## Sr-Pt-In compound Sr$_{2}$Pt$_{2}$In in C2/c, monoclinic
r2SCAN+D3(BJ)-ATM results
DOS near E$_{F}$ (about ±0.2 eV): 0.343 states/eV per atom

## Y$_{3}$Ni$_{2}$Si$_{2}$ (yttrium nickel silicide) in Immm, orthorhombic
LDA results
DOS near E$_{F}$ (about ±0.2 eV): 0.788 states/eV per atom

## Au3Ga2Al, (001) film, about 10 Å thick ({001} on the underlying tetragonal axes)
PBEsol results
remark: doubtful
DOS near E$_{F}$ (about ±0.2 eV): 0.254 states/eV per atom

## Zr$_{2}$TaGe$_{2}$ (zirconium tantalum germanide) in P4/mbm, tetragonal, (100) surface plane, film thickness 3.5 Å
HSE06 results
DOS near E$_{F}$ (about ±0.2 eV): 0.865 states/eV per atom